Calculated properties

Y4S4TeSe (space group C2/m, no. 12); DFT (LDA) (remark: doubtful: it includes the strain energy of another functional's geometry); alloy formation enthalpy from the Immm parent compounds Y2S2Se and Y2S2Te: 11.18 meV/atom